IrHfGe (space group Pnma), neutral missing hafnium atom (VHf), simulation box of 24 atoms; r²SCAN; mean outward shift of the defect site's first shell of neighbours: -0.051 Å; largest shift of a host atom: 0.294 Å
CuAu2Ta (space group P4/mmm), neutral tantalum-on-copper antisite defect (TaCu), simulation box of 32 atoms; r²SCAN; mean outward shift of the defect site's first shell of neighbours: 0.011 Å; largest shift of a host atom: 0.035 Å
Ag2LaO4 (space group I41/a), neutral missing lanthanum atom (VLa), simulation box of 28 atoms; r²SCAN; mean outward shift of the defect site's first shell of neighbours: 0.233 Å; largest shift of a host atom: 0.282 Å
NbTaSnO6 (space group Cm), neutral missing oxygen atom (VO) (site 5 of 6), simulation box of 27 atoms; HSE06; mean outward shift of the defect site's first shell of neighbours: -0.065 Å; largest shift of a host atom: 0.410 Å
Y4AlS3 (space group Cmmm), neutral Al vacancy, 32-atom cell; r²SCAN; mean outward shift of the defect site's first shell of neighbours: -0.026 Å; largest shift of a host atom: 0.069 Å
Ir2LaGe (space group I41/amd), neutral missing iridium atom (VIr) (site 2 of 3), simulation box of 32 atoms; r²SCAN; mean outward shift of the defect site's first shell of neighbours: -0.095 Å; largest shift of a host atom: 0.101 Å
Al4RhLa2Ge2 (space group C2/m), neutral lanthanum-on-aluminum antisite defect (LaAl), simulation box of 36 atoms; r²SCAN; mean outward shift of the defect site's first shell of neighbours: 0.155 Å; largest shift of a host atom: 0.581 Å
Ta3GaC2 (space group P63/mmc), neutral C vacancy, 48-atom cell; r²SCAN; mean outward shift of the defect site's first shell of neighbours: -0.007 Å; largest shift of a host atom: 0.060 Å
CoUAs2 (space group P4/nmm), neutral cobalt-on-uranium antisite defect (CoU), simulation box of 32 atoms; GGA-PBEsol (remark: doubtful); mean outward shift of the defect site's first shell of neighbours: -0.053 Å; largest shift of a host atom: 0.195 Å
AgPd2Sr5 (space group Fmmm), neutral missing strontium atom (VSr) (4-fold site), simulation box of 32 atoms; r²SCAN; mean outward shift of the defect site's first shell of neighbours: 0.204 Å; largest shift of a host atom: 0.240 Å
Pt4HfSe9Te (space group P3m1), neutral missing selenium atom (VSe) (site 1 of 9), simulation box of 45 atoms; r2SCAN+D3(BJ); mean outward shift of the defect site's first shell of neighbours: -0.004 Å; largest shift of a host atom: 0.131 Å
GaPt6Ba2Ge (space group R-3m), neutral gallium-on-platinum antisite defect (GaPt), simulation box of 30 atoms; r²SCAN; mean outward shift of the defect site's first shell of neighbours: -0.021 Å; largest shift of a host atom: 0.234 Å
Al2GaHf (space group I4/mmm), neutral gallium-on-aluminum antisite defect (GaAl), simulation box of 36 atoms; r²SCAN; mean outward shift of the defect site's first shell of neighbours: 0.007 Å; largest shift of a host atom: 0.050 Å
potassium hydride (space group Fm-3m), neutral missing hydrogen atom (VH), simulation box of 32 atoms; r²SCAN; mean outward shift of the defect site's first shell of neighbours: 0.091 Å; largest shift of a host atom: 0.091 Å
Bi6AuPd (space group R-3), neutral gold-on-palladium antisite defect (AuPd), simulation box of 32 atoms; r²SCAN; mean outward shift of the defect site's first shell of neighbours: 0.099 Å; largest shift of a host atom: 0.104 Å
Al3AuZr2 (space group R-3m), neutral aluminum-on-gold antisite defect (AlAu), simulation box of 48 atoms; r²SCAN; mean outward shift of the defect site's first shell of neighbours: 0.026 Å; largest shift of a host atom: 0.033 Å
Ti5Mo5Ge3Si3 (space group Cm), neutral Si vacancy (next to 1 Ge, 5 Mo and 3 Ti), 32-atom cell; r²SCAN; mean outward shift of the defect site's first shell of neighbours: -0.078 Å; largest shift of a host atom: 0.165 Å
Ta3VCr7Al (space group P3m1), neutral Cr vacancy (site 1 of 3), 36-atom cell; r²SCAN; mean outward shift of the defect site's first shell of neighbours: -0.080 Å; largest shift of a host atom: 0.083 Å
TaRu3 (space group C2/m), neutral Ta vacancy, 32-atom cell; r²SCAN; mean outward shift of the defect site's first shell of neighbours: -0.085 Å; largest shift of a host atom: 0.101 Å
Al8CuPt2Ir (space group C222), neutral missing platinum atom (VPt) (next to 8 Al and 2 Cu), simulation box of 36 atoms; r²SCAN; mean outward shift of the defect site's first shell of neighbours: -0.082 Å; largest shift of a host atom: 0.164 Å
BiSn3Mg4Ba2 (space group P-4m2), neutral bismuth-on-barium antisite defect (BiBa), simulation box of 30 atoms; r²SCAN; mean outward shift of the defect site's first shell of neighbours: -0.004 Å; largest shift of a host atom: 0.233 Å
Al4Ni2MoTi (space group Pmm2), neutral missing molybdenum atom (VMo), simulation box of 32 atoms; r²SCAN; mean outward shift of the defect site's first shell of neighbours: -0.015 Å; largest shift of a host atom: 0.097 Å
GaB4P5 (space group Imm2), neutral missing phosphorus atom (VP) (next to 2 B and 2 Ga), simulation box of 30 atoms; r²SCAN; mean outward shift of the defect site's first shell of neighbours: -0.100 Å; largest shift of a host atom: 0.461 Å
Zn2Au4LaMg (space group R-3m), neutral missing lanthanum atom (VLa), simulation box of 32 atoms; r²SCAN; mean outward shift of the defect site's first shell of neighbours: -0.027 Å; largest shift of a host atom: 0.173 Å
Mg4STe3 (space group Pmm2), neutral missing sulfur atom (VS), simulation box of 32 atoms; r²SCAN; mean outward shift of the defect site's first shell of neighbours: -0.117 Å; largest shift of a host atom: 0.308 Å
In2AgSc3 (space group P4/mmm), neutral missing silver atom (VAg), simulation box of 24 atoms; r²SCAN; mean outward shift of the defect site's first shell of neighbours: -0.080 Å; largest shift of a host atom: 0.082 Å
Zn2KRb3Ge2 (space group Pm), neutral missing germanium atom (VGe) (site 2 of 2), simulation box of 32 atoms; r²SCAN; mean outward shift of the defect site's first shell of neighbours: -0.082 Å; largest shift of a host atom: 0.427 Å
Y3PtGa3 (space group P-1), neutral Pt-on-Ga antisite (next to 1 Ga and 3 Pt), 28-atom cell; r²SCAN; mean outward shift of the defect site's first shell of neighbours: 0.080 Å; largest shift of a host atom: 0.126 Å
ZnCdSe2 (space group C2), neutral missing zinc atom (VZn) (site 1 of 3), simulation box of 36 atoms; r²SCAN; mean outward shift of the defect site's first shell of neighbours: -0.060 Å; largest shift of a host atom: 0.110 Å
PdZr2Hf (space group P4/mmm), neutral palladium-on-zirconium antisite defect (PdZr), simulation box of 32 atoms; r²SCAN; mean outward shift of the defect site's first shell of neighbours: -0.011 Å; largest shift of a host atom: 0.096 Å
Ni8PdPt6 (space group C2/m), neutral missing nickel atom (VNi) (site 1 of 3), simulation box of 30 atoms; r²SCAN; mean outward shift of the defect site's first shell of neighbours: -0.022 Å; largest shift of a host atom: 0.037 Å
Zr4NiS8 (space group C2/m), neutral S vacancy (site 3 of 3), 26-atom cell; r²SCAN; mean outward shift of the defect site's first shell of neighbours: 0.240 Å; largest shift of a host atom: 0.366 Å